{"formula": "trigonal ScGa2AlN4", "sg": "P3m1, #156", "case": "magnesium-for-scandium substitution (Mg_Sc), site fraction 1/4", "xc": "PBE", "remark": "doubtful: the moment doesn't fit the electron count, so bands are partly filled on this k-mesh", "net magnetic moment of the simulation cell (spin only) [μB]": 0.750, "max. atomic spin moment m_s [μB]": 0.111}
{"formula": "trigonal In3GaTeSe3", "sg": "P3m1, #156", "case": "silicon-for-indium substitution (Si_In) (next to 1 In and 3 Se), 16.7% Si-doped", "xc": "HSE06", "remark": "doubtful", "net magnetic moment of the simulation cell (spin only) [μB]": 0.250, "max. atomic spin moment m_s [μB]": 0.067}
{"formula": "monoclinic ordered Ge0.5Si0.5O2", "sg": "C2, #5", "case": "aluminum-for-silicon substitution (Al_Si), 12.5% Al-doped", "xc": "r2SCAN+D3(BJ)-ATM", "net magnetic moment of the simulation cell (spin only) [μB]": 1, "max. atomic spin moment m_s [μB]": 0.235}
{"formula": "WZ aluminum arsenide", "case": "neutral missing aluminum atom (v_Al), supercell of 72 atoms", "xc": "PBE+D3", "remark": "doubtful", "net magnetic moment of the simulation cell (spin only) [μB]": 0.270, "max. atomic spin moment m_s [μB]": 0.102}
{"formula": "Ga2AlN3", "sg": "Imm2", "case": "neutral Al vacancy, 30-atom cell", "xc": "optB86b-vdW", "net magnetic moment of the simulation cell (spin only) [μB]": 3, "max. atomic spin moment m_s [μB]": 0.425}
{"formula": "GeSi3O8", "sg": "C2/m", "case": "N substituting for O (site 1 of 3), 12.5% N", "xc": "PBEsol", "net magnetic moment of the simulation cell (spin only) [μB]": 1, "max. atomic spin moment m_s [μB]": 0.544}
{"formula": "monoclinic GeSi2N4", "sg": "Pm, #6", "case": "neutral missing germanium atom (v_Ge) (site 2 of 2), supercell of 28 atoms", "xc": "PBE", "net magnetic moment of the simulation cell (spin only) [μB]": 4, "max. atomic spin moment m_s [μB]": 0.715}
{"formula": "Ge3Si", "sg": "Cm", "case": "neutral Ge vacancy (site 6 of 9), 36-atom cell", "xc": "PBEsol", "remark": "doubtful", "net magnetic moment of the simulation cell (spin only) [μB]": 0.209, "max. atomic spin moment m_s [μB]": 0.021}